First-principles data

We ran derived from HSE06, and from the study of self-trapping (r²SCAN, with the carrier's self-interaction removed), with any spin-orbit correction on TiSnO4 (space group No. 65) and found that its computed energy gap, corrected for any spin-orbit coupling, minus the depth of the self-trapped electron state below the CBM is 2.41 eV.
When β-lithium boron nitride is calculated with derived from HSE06, and from the study of self-trapping (r²SCAN, with the carrier's self-interaction removed), with any spin-orbit correction, the computed energy gap, corrected for any spin-orbit coupling, minus the depth of the self-trapped electron state below the CBM is 2.74 eV.
When alpha-Bi2O2(SeO3) (space group Aem2) is calculated with derived from HSE06, and from the study of self-trapping (r²SCAN+rVV10, with the carrier's self-interaction removed), with any spin-orbit correction, the computed energy gap, corrected for any spin-orbit coupling, minus the depth of the self-trapped electron state below the CBM is 1.10 eV.
We ran derived from HSE06, and from the study of self-trapping (r²SCAN, with the carrier's self-interaction removed), with any spin-orbit correction on rutile titanium dioxide and found that its computed energy gap, corrected for any spin-orbit coupling, minus the depth of the self-trapped electron state below the CBM is 2.73 eV.
When Ba4Nb2O9 (space group No. 189) is calculated with derived from HSE06, and from the study of self-trapping (r²SCAN, with the carrier's self-interaction removed), with any spin-orbit correction, the computed energy gap, corrected for any spin-orbit coupling, minus the depth of the self-trapped electron state below the CBM is 3.31 eV.
We ran derived from HSE06, and from the study of self-trapping (r²SCAN+rVV10, with the carrier's self-interaction removed), with any spin-orbit correction on Sb2O2(SeO3) (space group No. 39) and found that its computed energy gap, corrected for any spin-orbit coupling, minus the depth of the self-trapped electron state below the CBM is 0.74 eV.
We ran derived from HSE06, and from the study of self-trapping (r²SCAN, with the carrier's self-interaction removed), with any spin-orbit correction on lithium antimonate (space group No. 148) and found that its computed energy gap, corrected for any spin-orbit coupling, minus the depth of the self-trapped electron state below the CBM is 3.23 eV.
When Sr3Hf2O7 (space group No. 68) is calculated with derived from HSE06, and from the study of self-trapping (r²SCAN, with the carrier's self-interaction removed), with any spin-orbit correction, the computed energy gap, corrected for any spin-orbit coupling, minus the depth of the self-trapped electron state below the CBM is 3.89 eV.
When Cu2MoO4 (space group No. 70) is calculated with derived from HSE06, and from the study of self-trapping (r²SCAN, with the carrier's self-interaction removed), with any spin-orbit correction, the computed energy gap, corrected for any spin-orbit coupling, minus the depth of the self-trapped electron state below the CBM is 1.78 eV.
When double perovskite Sr2CaMoO6 is calculated with derived from HSE06, and from the study of self-trapping (r²SCAN, with the carrier's self-interaction removed), with any spin-orbit correction, the computed energy gap, corrected for any spin-orbit coupling, minus the depth of the self-trapped electron state below the CBM is 2.64 eV.
When Ba3SrNb2O9 (space group No. 164) is calculated with derived from HSE06, and from the study of self-trapping (r²SCAN, with the carrier's self-interaction removed), with any spin-orbit correction, the computed energy gap, corrected for any spin-orbit coupling, minus the depth of the self-trapped electron state below the CBM is 3.51 eV.
When MgSiTeO6 (space group No. 163) is calculated with derived from HSE06, and from the study of self-trapping (r²SCAN, with the carrier's self-interaction removed), with any spin-orbit correction, the computed energy gap, corrected for any spin-orbit coupling, minus the depth of the self-trapped electron state below the CBM is 3.17 eV.
We ran derived from HSE06, and from the study of self-trapping (r²SCAN, with the carrier's self-interaction removed), with any spin-orbit correction on double perovskite barium magnesium tungstate and found that its computed energy gap, corrected for any spin-orbit coupling, minus the depth of the self-trapped electron state below the CBM is 3.06 eV.
We ran derived from HSE06, and from the study of self-trapping (r²SCAN+rVV10, with the carrier's self-interaction removed), with any spin-orbit correction on double perovskite tricalcium tungstate and found that its computed energy gap, corrected for any spin-orbit coupling, minus the depth of the self-trapped electron state below the CBM is 3.24 eV.
We ran derived from HSE06, and from the study of self-trapping (r²SCAN, with the carrier's self-interaction removed), with any spin-orbit correction on ordered SrZr0.75Ti0.25O3 (space group No. 4) and found that its computed energy gap, corrected for any spin-orbit coupling, minus the depth of the self-trapped electron state below the CBM is 3.11 eV.
When La2MoO6 (space group No. 121) is calculated with derived from HSE06, and from the study of self-trapping (r²SCAN, with the carrier's self-interaction removed), with any spin-orbit correction, the computed energy gap, corrected for any spin-orbit coupling, minus the depth of the self-trapped electron state below the CBM is 3.16 eV.
We ran derived from HSE06, and from the study of self-trapping (r²SCAN, with the carrier's self-interaction removed), with any spin-orbit correction on Rb2SnSi3O9 (space group No. 176) and found that its computed energy gap, corrected for any spin-orbit coupling, minus the depth of the self-trapped electron state below the CBM is 3.57 eV.
We ran derived from HSE06, and from the study of self-trapping (r²SCAN, with the carrier's self-interaction removed), with any spin-orbit correction on La3BiO6 (space group No. 206) and found that its computed energy gap, corrected for any spin-orbit coupling, minus the depth of the self-trapped electron state below the CBM is 0.81 eV.
We ran derived from HSE06, and from the study of self-trapping (r²SCAN, with the carrier's self-interaction removed), with any spin-orbit correction on KNaTiO3 (space group No. 63) and found that its computed energy gap, corrected for any spin-orbit coupling, minus the depth of the self-trapped electron state below the CBM is 3.67 eV.
We ran derived from HSE06, and from the study of self-trapping (r²SCAN, with the carrier's self-interaction removed), with any spin-orbit correction on SrTiSi2O7 (space group No. 63) and found that its computed energy gap, corrected for any spin-orbit coupling, minus the depth of the self-trapped electron state below the CBM is 3.57 eV.
We ran derived from HSE06, and from the study of self-trapping (r²SCAN, with the carrier's self-interaction removed), with any spin-orbit correction on α-magnesium pyrovanadate (space group No. 14) and found that its computed energy gap, corrected for any spin-orbit coupling, minus the depth of the self-trapped electron state below the CBM is 3.01 eV.
We ran derived from HSE06, and from the study of self-trapping (r²SCAN, with the carrier's self-interaction removed), with any spin-orbit correction on Zr7O11N2 (space group No. 1) and found that its computed energy gap, corrected for any spin-orbit coupling, minus the depth of the self-trapped electron state below the CBM is 3.35 eV.
When sodium hexafluorostannate (space group No. 136) is calculated with derived from HSE06, and from the study of self-trapping (r²SCAN, with the carrier's self-interaction removed), with any spin-orbit correction, the computed energy gap, corrected for any spin-orbit coupling, minus the depth of the self-trapped electron state below the CBM is 4.55 eV.
We ran derived from HSE06, and from the study of self-trapping (r²SCAN, with the carrier's self-interaction removed), with any spin-orbit correction on TiNbSbO6 (space group No. 2) and found that its computed energy gap, corrected for any spin-orbit coupling, minus the depth of the self-trapped electron state below the CBM is 2.72 eV.